DFT results

Compound  Functional  Remark  Computed slab gap [eV]
a-SiO2/largely crystalline HfO2 with a dipole layer of mixed oxide, 50% In plus 50% Nb  r2SCAN with HSE06's opening  a learned potential made the glass  4.130
a-SiO2/largely crystalline HfO2 with a dipole layer of mixed oxide, 50% Dy plus 50% Pr  r2SCAN with HSE06's opening  a learned potential made the glass; 4f levels left out  4.974
a-SiO2/largely crystalline HfO2 with a dipole layer of mixed oxide, 75% Zr plus 25% Pm  r2SCAN with HSE06's opening  a learned potential made the glass; 4f levels left out  5.012
a-SiO2/largely crystalline HfO2 with a dipole layer of mixed oxide, 75% Y plus 25% Ti  r2SCAN with HSE06's opening  a learned potential made the glass  4.658
a-SiO2/largely crystalline HfO2 with a dipole layer of mixed oxide, 50% La plus 50% Ra  r2SCAN with HSE06's opening  a learned potential made the glass  4.576
amorphous SiO2/largely crystalline HfO2 with an oxide layer of 75% Sr and 25% Sc  r2SCAN with HSE06's opening  a learned potential made the glass  4.852
amorphous SiO2/largely crystalline HfO2 with an oxide layer of 75% Ga and 25% Ba  r2SCAN with HSE06's opening  a learned potential made the glass  4.826
a-SiO2/largely crystalline HfO2 with a dipole layer of mixed oxide, 50% Po plus 50% Th  r2SCAN with HSE06's opening  a learned potential made the glass  3.913
amorphous SiO2/largely crystalline HfO2 with an oxide layer of 75% Li and 25% Ba  r2SCAN with HSE06's opening  a learned potential made the glass  4.896
a-SiO2/largely crystalline HfO2 with a dipole layer of mixed oxide, 75% Ga plus 25% Nb  r2SCAN with HSE06's opening  a learned potential made the glass  4.590
a-SiO2/largely crystalline HfO2 with a dipole layer of Tm oxide dosed at 3.6×10¹⁴ cations cm⁻²  r2SCAN with HSE06's opening  a learned potential made the glass; this method failed its lab check; 4f levels left out  5.005
amorphous SiO2/largely crystalline HfO2 with an oxide layer of 50% Gd and 50% Yb  r2SCAN with HSE06's opening  a learned potential made the glass; 4f levels left out  4.964
amorphous SiO2/largely crystalline HfO2 with an oxide layer of 75% Rb and 25% Ti  r2SCAN with HSE06's opening  a learned potential made the glass  4.163
a-SiO2/largely crystalline HfO2 with a dipole layer of mixed oxide, 50% Al plus 50% Ca  r2SCAN with HSE06's opening  a learned potential made the glass  4.971
amorphous SiO2/largely crystalline HfO2 with an oxide layer of 75% Sm and 25% Ta  r2SCAN with HSE06's opening  a learned potential made the glass; 4f levels left out  4.966
amorphous-SiO2/mostly crystalline HfO2 interface with an oxide layer of Ce and Cs in a 50:50 ratio at a dose of 3.6×10¹⁴ cations per cm²  r2SCAN with HSE06's opening  a learned potential made the glass; this method failed its lab check  2.945
amorphous SiO2/largely crystalline HfO2 with an oxide layer of 75% B and 25% In  r2SCAN with HSE06's opening  a learned potential made the glass  4.637
amorphous SiO2/largely crystalline HfO2 with an oxide layer of 50% Dy and 50% Mg  r2SCAN with HSE06's opening  a learned potential made the glass; 4f levels left out  4.938
amorphous-SiO2/mostly crystalline HfO2 interface with an oxide layer of La and Nb in a 50:50 ratio at a dose of 10.9×10¹⁴ cations per cm²  r2SCAN with HSE06's opening  a learned potential made the glass; this method failed its lab check  4.367
a-SiO2/largely crystalline HfO2 with a dipole layer of mixed oxide, 75% La plus 25% Sn  r2SCAN with HSE06's opening  a learned potential made the glass  4.307
a-SiO2/largely crystalline HfO2 with a dipole layer of mixed oxide, 50% Na plus 50% Nb  r2SCAN with HSE06's opening  a learned potential made the glass  4.310
amorphous SiO2/largely crystalline HfO2 with an oxide layer of 50% Ba and 50% Po  r2SCAN with HSE06's opening  a learned potential made the glass  3.729
a-SiO2/largely crystalline HfO2 with a dipole layer of mixed oxide, 75% Be plus 25% Sc  r2SCAN with HSE06's opening  a learned potential made the glass  5.046
a-SiO2/largely crystalline HfO2 with a dipole layer of mixed oxide, 50% Nd plus 50% P  r2SCAN with HSE06's opening  a learned potential made the glass; 4f levels left out  4.977
a-SiO2/largely crystalline HfO2 with a dipole layer of mixed oxide, 75% Sr plus 25% V  r2SCAN with HSE06's opening  a learned potential made the glass  3.535
a-SiO2/largely crystalline HfO2 with a dipole layer of mixed oxide, 75% Li plus 25% V  r2SCAN with HSE06's opening  a learned potential made the glass  3.467
a-SiO2/largely crystalline HfO2 with a dipole layer of mixed oxide, 75% Ce plus 25% Ta  r2SCAN with HSE06's opening  a learned potential made the glass  2.725
amorphous SiO2/largely crystalline HfO2 with an oxide layer of 75% Ga and 25% Eu  r2SCAN with HSE06's opening  a learned potential made the glass; 4f levels left out  4.835
amorphous SiO2/largely crystalline HfO2 with a layer of Po oxide  r2SCAN with HSE06's opening  a learned potential made the glass  3.463
amorphous-SiO2/mostly crystalline HfO2 interface with an oxide layer of Ba and Mg in a 50:50 ratio at a dose of 10.9×10¹⁴ cations per cm²  r2SCAN with HSE06's opening  a learned potential made the glass; this method failed its lab check  4.540
amorphous SiO2/largely crystalline HfO2 with an oxide layer of P, at 3.6×10¹⁴ cations/cm²  r2SCAN with HSE06's opening  a learned potential made the glass; this method failed its lab check  4.951
amorphous SiO2/largely crystalline HfO2 with an oxide layer of 75% Sc and 25% Mo  r2SCAN with HSE06's opening  a learned potential made the glass  3.527